Simulation summary

Task: estimate the r2SCAN+rVV10 result for AlBiS3 in Ama2.
Answer: hole eff. mass (a direction) 0.63 mₑ, hole eff. mass (c direction) 2.2 mₑ and effective mass of holes in the b direction 3.0 mₑ

Task: estimate the r2SCAN result for RuSbO4 in P21/c.
Answer: hole effective mass mh* at 7° from [001] 3.0 mₑ, mh* (7° from a*) 6.0 mₑ and effective mass of holes in the b direction 10 mₑ

Q: What does r2SCAN give for NaRh(CO3)2 in R-3?
A: The ab-plane hole mass is 5.5 mₑ and the hole eff. mass (c direction) is 15 mₑ.

Q: What does r2SCAN+rVV10 give for IrTeI in P21/m?
A: The mh* (4° from c*) is 0.51 mₑ, the effective mass of holes in the b direction is 0.92 mₑ and the hole effective mass mh* at 4° from [100] is 1.7 mₑ.

Task: estimate the r2SCAN result for Ba2IrH5 in I4mm.
Answer: ab-plane hole mass 1.3 mₑ and hole eff. mass (c direction) 38 mₑ

Task: estimate the r2SCAN+rVV10 result for low-temperature PbTl3Br5.
Answer: effective mass of holes in the b direction 1.5 mₑ, hole eff. mass (a direction) 2.4 mₑ and hole eff. mass (c direction) 2.8 mₑ

Task: estimate the r2SCAN result for GaZr2(PO4)3 in R-3c.
Answer: ab-plane hole mass 10 mₑ and hole eff. mass (c direction) 3.2 mₑ

Q: What does r2SCAN give for La3O3Se in R-3?
A: The ab-plane hole mass is 3.8 mₑ and the hole eff. mass (c direction) is 5.4 mₑ.

Task: estimate the r2SCAN+rVV10 result for AuNa2Sb in Cmcm.
Answer: hole eff. mass (c direction) 0.14 mₑ, hole eff. mass (a direction) 0.95 mₑ and effective mass of holes in the b direction 1.2 mₑ

Task: estimate the r2SCAN result for IrDy6O12 in R-3.
Answer: ab-plane hole mass 4.1 mₑ and hole eff. mass (c direction) 6.1 mₑ

Q: What does r2SCAN give for NaSr3Be3B3O9F4 in R3m?
A: The ab-plane hole mass is 2.1 mₑ and the hole eff. mass (c direction) is 2.4 mₑ.

Q: What does r2SCAN+rVV10 give for BeGdKSe3 in Cmcm?
A: The hole eff. mass (a direction) is 0.28 mₑ, the effective mass of holes in the b direction is 3.2 mₑ and the hole eff. mass (c direction) is 18 mₑ.

Task: estimate the r2SCAN+rVV10 result for PaHSe2 in R3m.
Answer: ab-plane hole mass 4.2 mₑ and hole eff. mass (c direction) 0.48 mₑ

Task: estimate the r2SCAN result for Al4CdO7 in C2/c.
Answer: hole eff. mass (c direction) 0.74 mₑ

Task: estimate the r2SCAN+U result for FeZnMg6O8 in Cmmm.
Answer: hole eff. mass (a direction) 18 mₑ

Q: What does r2SCAN give for KAmS2O8 in P-1?
A: The effective mass of holes at an angle of 4° to [10−1] is 21 mₑ and the mh* (7° from b*) is 50 mₑ.

Q: What does r2SCAN+rVV10 give for FrTaBr6 in C2/c?
A: The hole effective mass mh* at 6° from [100] is 3.3 mₑ, the mh* (6° from c*) is 6.0 mₑ and the effective mass of holes in the b direction is 6.4 mₑ.

Task: estimate the r2SCAN+rVV10 result for C8H5CuN7O2 in P-1.
Answer: hole effective mass mh* at 2° from [100] 10 mₑ

Q: What does r2SCAN give for KVTeO6 in P-31c?
A: The ab-plane hole mass is 6.2 mₑ and the hole eff. mass (c direction) is 14 mₑ.

Q: What does r2SCAN+rVV10 give for PbRb2S2 in P21/c?
A: The hole effective mass mh* at 4° from [001] is 2.1 mₑ, the effective mass of holes in the b direction is 2.5 mₑ and the mh* (4° from a*) is 3.2 mₑ.

Task: estimate the r2SCAN result for Mo3K2O10 in C2/c.
Answer: hole eff. mass (c direction) 4.1 mₑ and effective mass of holes in the b direction 7.8 mₑ

Q: What does r2SCAN give for GaCuNa2F7 in C2/c?
A: The hole effective mass mh* at 2° from [100] is 22 mₑ and the effective mass of holes in the b direction is 25 mₑ.

Q: What does r2SCAN+rVV10 give for YAg2KBr6 in R3?
A: The ab-plane hole mass is 1.7 mₑ and the hole eff. mass (c direction) is 0.95 mₑ.

Q: What does r2SCAN give for ZnSeO4 in Cmcm?
A: The hole eff. mass (c direction) is 1.9 mₑ, the effective mass of holes in the b direction is 2.0 mₑ and the hole eff. mass (a direction) is 2.6 mₑ.

Task: estimate the r2SCAN+rVV10 result for PaMnLiSe4 in Imma.
Answer: hole eff. mass (a direction) 0.56 mₑ, effective mass of holes in the b direction 2.5 mₑ and hole eff. mass (c direction) 13 mₑ

Q: What does r2SCAN+U+rVV10 give for MnRb2Cl5 in I4mm?
A: The ab-plane hole mass is 3.0 mₑ and the hole eff. mass (c direction) is 1.3 mₑ.

Q: What does r2SCAN+rVV10 give for KRbCs2Br4 in P2/m?
A: The hole effective mass mh* at 4° from [100] is 3.3 mₑ, the effective mass of holes in the b direction is 3.5 mₑ and the mh* (4° from c*) is 3.6 mₑ.

Q: What does r2SCAN give for CsC2N7O6 in P-1?
A: The hole mass mh at 5° off the b-axis is 15 mₑ and the hole effective mass mh* at 7° from [100] is 27 mₑ.

Task: estimate the r2SCAN result for MgCa2PoO6 in P21/c.
Answer: hole effective mass mh* at 6° from [001] 4.2 mₑ, mh* (6° from a*) 7.0 mₑ and effective mass of holes in the b direction 9.5 mₑ

Task: estimate the r2SCAN+rVV10 result for Sr2ZnSnSe5 in Cmc21.
Answer: hole eff. mass (c direction) 0.21 mₑ, hole eff. mass (a direction) 1.3 mₑ and effective mass of holes in the b direction 1.5 mₑ

Task: estimate the r2SCAN+rVV10 result for Ga3AsTeSe2 in Cm.
Answer: effective mass of holes in the b direction 0.19 mₑ, mh* (11° from c*) 0.85 mₑ and hole effective mass mh* at 11° from [100] 7.5 mₑ

Q: What does r2SCAN+U+rVV10 give for MnLi3Na3Br8 in R-3m?
A: The ab-plane hole mass is 1.7 mₑ and the hole eff. mass (c direction) is 2.8 mₑ.